crystal  symmetry  case  functional  remark  result
Co2NiIn2  R3m  -  PBEsol  -  density of states N(E) averaged over approximately EF ± 0.2 eV 1.175 states/eV per atom; degree of spin polarisation around EF -63.75 %; largest local spin magnetic moment μ_spin 1.509 μ_B
AuNiSn4  I-4m2  -  WC  -  density of states N(E) averaged over approximately EF ± 0.2 eV 0.501 states/eV per atom
Cu2Co2In3Sn  Pmm2  on the lattice of Cu2Au2In3Sn  r2SCAN  -  average nearest-neighbour interatomic distance 2.655 angstrom
FeCo2Ni2Pt  Cm  -  r2SCAN  -  density of states N(E) averaged over approximately EF ± 0.4 eV 0.783 states/eV per atom; degree of spin polarisation around EF -62.87 %; largest local spin magnetic moment μ_spin 3.126 μ_B
Li3AgF6  R3  -  r2SCAN  -  atomic volume 10 Å3/atom
Li2CdGeS3Te  Cm  -  evGW0@r2SCAN  -  computed VBM–CBM gap 3.0 eV
GeIBr2  C2/m  -  r2SCAN+D3(BJ)  -  atomic volume 38 Å3/atom
ilmenite-type LiNbO3  R-3  +2.25% uniaxial strain along [1-100]  vdW-DF-cx  doubtful  hole effective mass (harmonic mean over directions) 1.843 m₀
Pb4SnSTe4  I4mm  -  HSE06  -  computed VBM–CBM gap 0.6 eV
HfSnS4  P2/m  -  rVV10  -  enthalpy of formation -1.0 eV atom⁻¹
W2Ta3Ni  P4/mmm  -  r2SCAN+SOC  -  computed VBM–CBM gap 0.0 eV
Ca2MgAuN  P4/mmm  -  SOGGA  -  elastic stiffness coefficient c33 133.6 GPa; elastic stiffness coefficient c44 34.78 GPa; Poisson's ratio (Voigt–Reuss–Hill average) 0.266; longitudinal sound speed in the polycrystalline material 4.657 km s⁻¹; transverse sound velocity vt of the polycrystalline aggregate 2.628 km s⁻¹; Debye temperature from elastic constants 324.0 K